First-principles data

crystal & theory & remark & k$_{AF}$ (T = 100 K) [W/(m K)] & k$_{AF}$ (T = 150 K) [W/(m K)] & k$_{AF}$ (T = 200 K) [W/(m K)] & k$_{AF}$ (T = 250 K) [W/(m K)] & k$_{AF}$ (T = 400 K) [W/(m K)] & k$_{AF}$ (T = 500 K) [W/(m K)] \\
\hline
a-Si$_{0.94}$Mg$_{0.06}$O$_{0.384}$N$_{1.038}$ & r²SCAN+rVV10 & a learned potential made the glass; this method failed its lab check; its conductivities tend to be low & 0.460 & 0.740 & 0.956 & 1.12 & 1.41 & 1.51 \\